Simulation summary

RPBE-D3(0) on r²SCAN+rVV10 geometries run on one Ar atom on free-standing pristine monolayer 1H-WSe2, in its well within the opening (remark: bonds of the sheet break open; new bonds form within the sheet) finished: m_opp,max within the PAW sphere = 0.16 μ_B, μ_max (PAW sphere) = 0.16 μ_B